{"compound": "Ti₄Fe", "space_group": "I4/m", "method": "SOGGA", "average DOS within approximately ±0.2 eV of the Fermi level [states/eV per atom]": 1.293}
{"compound": "LaIrGaN", "space_group": "P4/nmm", "method": "r2SCAN+SOC", "average DOS within approximately ±0.2 eV of the Fermi level [states/eV per atom]": 0.337}
{"compound": "RhGa2", "space_group": "I4/mcm", "method": "HISS", "remark": "doubtful", "average DOS within approximately ±0.2 eV of the Fermi level [states/eV per atom]": 0.356}
{"compound": "ZrNbGeS₆", "space_group": "P3m1", "method": "TPSS", "average DOS within approximately ±0.2 eV of the Fermi level [states/eV per atom]": 0.293}
{"compound": "Sc₂SbTe", "space_group": "R-3m", "method": "HSE", "average DOS within approximately ±0.2 eV of the Fermi level [states/eV per atom]": 0.425, "average Fermi velocity [10⁵ m/s]": 5.801}
{"compound": "TaNi₅", "space_group": "Cmmm", "method": "PBEsol+SOC", "average DOS within approximately ±0.2 eV of the Fermi level [states/eV per atom]": 0.787}
{"compound": "FeNi₃B₂", "space_group": "Fmm2", "method": "HISS", "remark": "not the ground state", "average DOS within approximately ±0.2 eV of the Fermi level [states/eV per atom]": 0.249, "spin polarization ratio near the Fermi energy [%]": -35.67, "highest spin magnetic moment among all atomic sites [μ_B]": 3.220}
{"compound": "BaPdGe₃", "space_group": "I4mm", "system": "at 1 GPa", "method": "GGA-PBEsol", "average DOS within approximately ±0.2 eV of the Fermi level [states/eV per atom]": 0.377}
{"compound": "L12 TiPd₃", "space_group": "Pm-3m", "method": "OFR2", "remark": "doubtful: the average over energy may be far from the value at the Fermi level itself, and can even change the other way", "average DOS within approximately ±0.2 eV of the Fermi level [states/eV per atom]": 0.491, "average Fermi velocity [10⁵ m/s]": 2.235}
{"compound": "SnSi₂CGe₂", "space_group": "Imm2", "method": "optB88-vdW", "average DOS within approximately ±0.2 eV of the Fermi level [states/eV per atom]": 0.216}
{"compound": "Mg5PdIn", "space_group": "P4/mmm", "method": "r²SCAN", "average DOS within approximately ±0.2 eV of the Fermi level [states/eV per atom]": 0.317}
{"compound": "CoTeI", "space_group": "Pmmn", "system": "+2.4% uniaxial strain along [100], other dimensions held", "method": "DFT-LDA", "average DOS within approximately ±0.2 eV of the Fermi level [states/eV per atom]": 0.490, "total energy per atom referenced to zero strain [meV atom⁻¹]": 5.922, "uniaxial stress σ (positive in tension) [GPa]": 3.100}
{"compound": "RhPt2Sn", "space_group": "P4/mmm", "system": "+2.4% uniaxial strain along [110]", "method": "rev-vdW-DF2", "average DOS within approximately ±0.2 eV of the Fermi level [states/eV per atom]": 0.630, "average Fermi velocity [10⁵ m/s]": 2.890}
{"compound": "Ag₂In", "space_group": "Cmcm", "system": "-0.75% biaxial strain in the (001) plane", "method": "WC", "average DOS within approximately ±0.2 eV of the Fermi level [states/eV per atom]": 0.281}
{"compound": "Y₄PAsBi₂", "space_group": "P2/m", "system": "on the lattice of Sc4PAsBi2", "method": "r²SCAN", "average DOS within approximately ±0.2 eV of the Fermi level [states/eV per atom]": 0.160}
{"compound": "VPd₅", "space_group": "Cmmm", "method": "r²SCAN", "average DOS within approximately ±0.2 eV of the Fermi level [states/eV per atom]": 0.975, "spin polarization ratio near the Fermi energy [%]": 49.23, "highest spin magnetic moment among all atomic sites [μ_B]": 1.646}
{"compound": "Pt2Ge", "space_group": "P63/mmc", "method": "HSE12+SOC", "average DOS within approximately ±0.2 eV of the Fermi level [states/eV per atom]": 0.332}
{"compound": "NbPd₂", "space_group": "Immm", "system": "at 4 GPa", "method": "r²SCAN", "average DOS within approximately ±0.2 eV of the Fermi level [states/eV per atom]": 0.575, "average Fermi velocity [10⁵ m/s]": 5.861}
{"compound": "PtAgZn₂", "space_group": "Fm-3m", "method": "DFT-LDA", "average DOS within approximately ±0.2 eV of the Fermi level [states/eV per atom]": 0.303, "average Fermi velocity [10⁵ m/s]": 11.01}
{"compound": "Ag₂CuSiTe₄", "space_group": "I-42m", "method": "vdW-DF-cx", "average DOS within approximately ±0.2 eV of the Fermi level [states/eV per atom]": 0.510}
{"compound": "Mo₂Si", "space_group": "I4/mcm", "method": "HSE", "average DOS within approximately ±0.2 eV of the Fermi level [states/eV per atom]": 0.559}
{"compound": "MoSi2-type Ti₂Pd", "system": "-0.75% uniaxial strain along [100]", "method": "DFT-LDA", "average DOS within approximately ±0.2 eV of the Fermi level [states/eV per atom]": 0.615, "average Fermi velocity [10⁵ m/s]": 4.151, "total energy per atom referenced to zero strain [meV atom⁻¹]": 0.495, "uniaxial stress σ (positive in tension) [GPa]": -1.237}
{"compound": "Ti3AlC", "space_group": "Pm-3m", "system": "+2.4% biaxial strain in the (001) plane", "method": "TPSS", "average DOS within approximately ±0.2 eV of the Fermi level [states/eV per atom]": 0.665, "total energy per atom referenced to zero strain [meV atom⁻¹]": 16.80, "average in-plane stress (tensile positive) [GPa]": 8.060}
{"compound": "Ti₃Nb₃Pt₂", "space_group": "Pmm2", "method": "HSE", "average DOS within approximately ±0.2 eV of the Fermi level [states/eV per atom]": 0.412}